Calculated properties

## ordered Si0.75Ge0.25C in Amm2
DFT-PBEsol results
reciprocal of the direction-averaged inverse hole effective mass: 0.781 m₀
Hill-averaged shear modulus GH: 138.1 GPa
Hill Young's modulus EH: 336.0 GPa
excess enthalpy over a mechanical mixture of P42/mnm SiC and P42/mnm GeC: 9.633 meV/atom
νH: 0.216
empirically estimated Vickers hardness: 20.86 GPa

## Pb3CdSn2Te6 in Pm, neutral O_i, 24-atom supercell, elemental reference states
hybrid DFT (HSE06) results
remark: doubtful: it includes the strain energy of another functional's geometry
defect formation energy: 0.4 eV

## TiCoGe2 in P4/nmm, neutral V_Ti, supercell size: 32 atoms
DFT (r2SCAN) results
mean density of states in a window of roughly ±0.4 eV centred on EF: 0.535 states/eV per atom

## SrCaMnO4 in I4mm, neutral Mn_Sr, supercell size: 28 atoms
DFT-PBEsol results
net spin magnetization integrated over the cell: 5 μ_B
largest on-site spin moment: 3.986 μ_B

## NbMoSe3Te in Pmn21
HISS results
calculated VBM–CBM gap: 0.0 eV

## cinnabar-type HgSe in P3_221, Pb_Hg, on 1 of 12 sublattice sites
hybrid DFT (HSE06) results
remark: doubtful: it includes the strain energy of another functional's geometry
ΔE_sub: -0.2 eV

## MgLa3Al2 in P-3m1, Zr_La (next to 4 Al and 4 Mg), on 1 of 18 sublattice sites
r2SCAN+SOC results
mean density of states in a window of roughly ±0.4 eV centred on EF: 0.655 states/eV per atom

## CaNi4Au8 in C2/m
HLE17 results
mean density of states in a window of roughly ±0.4 eV centred on EF: 0.604 states/eV per atom

## BaO8Cl2 in Fddd, neutral H_i, supercell size: 44 atoms
WC results
net spin magnetization integrated over the cell: 1 μ_B
largest on-site spin moment: 0.184 μ_B

## LaSeO3F in P2_1/m, (001) surface plane, 20.1 Å thick
hybrid DFT (HSE06) results
calculated smallest valence-to-conduction band gap at the same k-point: 5.564 eV

## BaVSn2F8 in P-1
DFT-PBEsol results
min. optical phonon freq. at Γ (imag. as negative): 46.38 1/cm

## MAX-phase Nb2GaC, Cd_Ga, on 1 of 8 sublattice sites
hybrid DFT (HSE06) results
ΔE_sub: 1.1 eV

## ordered BaIn0.5Ga3.5 in P-4m2, neutral V_Ba, 30-atom supercell, elemental reference states
MACE-MPA-0 (machine-learned potential) results
defect formation energy: 2.8 eV

## Ru2CoNi2Al3 in R3m
r2SCAN+rVV10 results
magnetic moment: 0.4 μB/atom

## IrAuSn4 in P4/mmm, (101) surface plane, 7.5 Å thick
hybrid DFT (HSE06) results
mean density of states in a window of roughly ±0.2 eV centred on EF: 0.327 states/eV per atom

## Sr3Au2In7 in C2/m, (100) surface plane, 5.0 Å thick
hybrid DFT (HSE06) results
remark: doubtful: it includes the strain energy of another functional's geometry
surface energy γ: 0.6 J/m²

## MgCdZnO3 in C2/m, Ag_Mg, on 1 of 6 sublattice sites
DFT (r2SCAN) results
ΔE_sub: 6.0 eV

## LiNbCoAl in F-43m
hybrid DFT (HSE06) results
Hill-averaged shear modulus GH: 106.1 GPa
Hill Young's modulus EH: 261.4 GPa
second-order elastic constant C11: 284.0 GPa
second-order elastic constant C12: 101.2 GPa
second-order elastic constant C44: 117.2 GPa
νH: 0.231

## Nb2AlC MAX phase in P6_3/mmc, As_Nb, on 1 of 16 sublattice sites
DFT (r2SCAN) results
a-axis length: 3.109 angstrom
c: 14.10 angstrom
avg. dopant–NN distance (3 neighbors): 2.474 angstrom
relative change in mean atomic volume: 1.358 %

## Sc4Ir7Ge6 in Im-3m, W substituting for Sc, 1 in 8
SevenNet-0 (machine-learned potential) results
ΔE_sub: 2.5 eV

## Rh3Mg2In in P4/mmm
DFT-PBEsol results
volume per atom: 15 A^3/atom

## MnNiSe2O8 in P-3m1, neutral V_Se, supercell size: 36 atoms
DFT (r2SCAN) results
remark: not the ground state; doubtful
net spin magnetization integrated over the cell: 15 μ_B

## La2Rh3Co2B4 in Fmmm
vdW-DF-cx results
mean density of states in a window of roughly ±0.4 eV centred on EF: 0.408 states/eV per atom

## Ag2SiS3 in Cmc2_1, (100) surface plane, 11.4 Å thick
DFT-PBEsol results
surface energy γ: 0.1 J/m²